DFT results

GGA-PBEsol predicts that Co$_2$LiNaCs$_4$F$_{12}$ (space group R3m, No. 160) (remark: doubtful: the cell and its end members may not have kept one structure) has an energy of mixing from Cs2NaCoF6 and Cs2LiCoF6 in the R-3m structure of 0.525 meV/atom.